Simulation summary

Zr2PdPtCu2In2 (space group Pmmm), SL with (m, n) = (2, 2)
functional: DFT (PBEsol)
volume: 16.9 Å³/atom

Ta2V (space group P4/mmm)
functional: hybrid DFT (HSE06)
volume: 16.5 Å³/atom

Ti2MoRu4Ag (space group P4/mmm)
functional: PET-MAD-S 1.6 (machine-learned potential)
formation energy: -0.29 eV/atom

NaCl-type InSe
functional: SG4
formation energy: -0.42 eV/atom
experiment: InSe (phase not stated): formation enthalpy = -120 kJ/mol

ZrTiPt2Si4 (space group Amm2), SL with (m, n) = (1, 1)
functional: vdW-DF2
remark: doubtful: it includes the strain energy of another functional's geometry
formation energy: -0.37 eV/atom

L12 PtNi3 (space group Pm-3m)
functional: hybrid DFT (HSE06)
remark: doubtful: it includes the strain energy of another functional's geometry
formation energy: -0.19 eV/atom

VWB4 (space group Pmma), SL with (m, n) = (2, 2)
functional: DFT-LDA
density of states within about 0.4 eV of the Fermi level: 0.462 states/eV per atom

PdPtSi (space group P4/mmm), SL with (m, n) = (2, 2)
functional: DFT (PBEsol)
computed band gap: 0.00 eV

HfZrNi2Si2Ge2 (space group Pmm2), SL with (m, n) = (1, 1)
functional: DFT (PBEsol)
volume: 15.2 Å³/atom

Ca2Ni3CuGe2 (space group P3m1)
functional: DFT (PBEsol)
bulk modulus: 78 GPa

Au6CuPdIn2 (space group P3m1), SL with (m, n) = (1, 1)
functional: DFT (PBEsol)
formation energy: -0.03 eV/atom

Cd2SeS (space group P3m1), 1 + 1 superlattice
functional: DD-RSH-CAM
computed band gap: 1.96 eV

Ta2NiRh (space group P2/m), SL with (m, n) = (4, 4)
functional: DFT-LDA
density of states within about 0.4 eV of the Fermi level: 0.955 states/eV per atom

Ti3Nb3Si2 (space group Pmm2), SL with (m, n) = (1, 1)
functional: PET-MAD-S 1.6 (machine-learned potential)
formation energy: -0.34 eV/atom

K2InGaS4 (space group P1), SL with (m, n) = (2, 2)
functional: PET-OMat-S (machine-learned potential)
formation energy: -0.95 eV/atom

Zr3Ta3AlIr (space group R3), 1 + 1 superlattice
functional: DFT (PBEsol)
density of states within about 0.4 eV of the Fermi level: 0.709 states/eV per atom